First-principles data

| Crystal | System | Method | Remark | Result |
|---|---|---|---|---|
| amorphous HfO2 with 6.7 OH per nm² | reaction O-[C2H6ClSi]* + HfCl4 → O-HfCl3* + [C2H6ClSi]Cl at a full inhibitor layer of dichlorodimethylsilane (bound by SiMe2Cl2 + H* → SiC2H6Cl* + HCl; 3.3 per nm²), less one molecule per cell,, 1.19 nm² cell | r²SCAN+rVV10 | not checked against measurements; one patch of a glass that a learned potential made; other bonds change too | final-state energy with products adsorbed, relative to reactants at infinite separation -0.15 eV; overall energy change of reaction from isolated reactants to isolated products -0.36 eV |
| amorphous Si2N2O with 1.7 NH2, 3.4 OH and 3.4 NH per nm² | reaction N-H* + Hf(OtBu)4 → N-Hf(OtBu)3* + tBuOH (Hf(OtBu)4 = tetrakis(tert-butoxo)hafnium), 1.18 nm² cell, gas at 10 Pa | transition-state theory on ωB97M-V//r²SCAN+rVV10 | r2SCAN+rVV10 missed its lab check on sticking probabilities; a lower, reacted state exists; crowded by its periodic images; its edge-sharing tetrahedra may be unusually reactive; one patch of a glass that a learned potential made; the slab has a lower form; with estimated vibrations | log k (base 10, k in s⁻¹) for the surface reaction from the adsorbed state at 250 °C 5.8 |
| bare Cu(111) | reaction [C4H9S]* + TiI4 → I* + [C4H9S]TiI3 at a full inhibitor layer of butanethiol (bound by BuSH → C4H9S* + ½ H2; 6.1 per nm²), 1.48 nm² cell, gas at 10 Pa | transition-state theory on optB88-vdW//r²SCAN+rVV10 | not checked against measurements; a higher saddle may lie on the way; an inhibitor lifts off the surface, over an unknown barrier; from a constrained structure, not a true saddle; includes a rearrangement of the surface; the separated products may be too high; the top may be a constrained point on the way into the layer; with estimated vibrations | lg(r_net / s⁻¹) per site, competing pathways excluded, T = 250 °C -15.0; lg(r_net / s⁻¹) per site, competing pathways excluded, T = 400 °C -11.8; lg(r_net / s⁻¹) per site, competing pathways excluded, T = 550 °C -9.7 |
| clean NiAl(110) | reaction Hf(NEtMe)4 → C12H31HfN4* + H* (by C-H scission; Hf(NEtMe)4 = tetrakis(ethylmethylamido)hafnium), surface cell area 0.92 nm², p = 10 Pa | transition-state theory on r²SCAN+rVV10 | this method missed its lab check on sticking probabilities; assumes that the H is carried off; crowded by its periodic images; with estimated vibrations | lg(r_net / s⁻¹) per site, competing pathways excluded, T = 150 °C 4.1; lg(r_net / s⁻¹) per site, competing pathways excluded, T = 250 °C 4.1; lg(r_net / s⁻¹) per site, competing pathways excluded, T = 350 °C 4.0; lg(r_net / s⁻¹) per site, competing pathways excluded, T = 450 °C 3.7 |
| OH-terminated amorphous SiO₂ (4.1 OH nm⁻²) | reaction O-H* + TiBr4 → O-TiBr3* + HBr at a full inhibitor layer of (dimethylamino)trimethylsilane (bound by SiMe3(NMe2) + H* → SiC3H9* + C2H7N; 2.8 per nm²), less one molecule per cell,, surface cell area 1.45 nm², p = 10 Pa | transition-state theory on rev-vdW-DF2//r²SCAN+rVV10 | not checked against measurements; one patch of a glass that a learned potential made; the slab has a lower form; with estimated vibrations | Arrhenius activation energy of the reaction from the adsorbed state at 400 °C 0.70 eV; log k (base 10, k in s⁻¹) for the surface reaction from the adsorbed state at 400 °C 7.6; log kb (base 10, backward reaction, s⁻¹) at 400 °C 9.3; log10 of the reactive sticking probability at 400 °C -6.9 |
| hydroxylated ZrO₂(-111) in the monoclinic phase, with 4.5 bridging OH/nm² | reaction O-H* + MoCl5 → O-MoCl4* + HCl at a full inhibitor layer of ethanol (bound by EtOH + OH* → C2H5O* + H2O; 4.5 per nm²), less one molecule per cell,, surface cell area 1.33 nm², p = 10 Pa | transition-state theory on r²SCAN+rVV10 | not checked against measurements; with estimated vibrations | lg(r_net / s⁻¹) per site, competing pathways excluded, T = 250 °C 4.1; lg(r_net / s⁻¹) per site, competing pathways excluded, T = 400 °C 4.1; lg(r_net / s⁻¹) per site, competing pathways excluded, T = 550 °C 4.0 |
| Si(100)-(2×1), with one H on each dimer atom | reaction Si-H* + Mo(NtBu)2(NMe2)2 → Si-Mo(NtBu)2(NMe2)* + HNMe2 (Mo(NtBu)2(NMe2)2 = bis(tert-butylimido)bis(dimethylamido)molybdenum), 2.36 nm² cell | HSE06-D3(BJ)//r²SCAN+rVV10 | r2SCAN+rVV10 missed its lab check on barriers; a higher saddle may lie on the way | activation energy Ea referenced to the adsorbed state 0.56 eV; TS energy relative to separated reactants -0.28 eV |
| W(110)-(2×1)-O (0.5 ML, threefold hollow sites) | MoCl5 adsorbed on a full inhibitor layer of butanethiol (bound by BuSH → C4H9S* + ½ H2; 5.3 per nm²), surface cell area 1.70 nm², p = 10 Pa | transition-state theory on r²SCAN+rVV10 | not checked against measurements; each molecule is taken to wait as the bound ion; the adsorbed precursor is ionized, so this holds only at about one per cell; with estimated vibrations | log10 θ_mol,eq (fractional, non-reactive) at 400 °C -2.7 |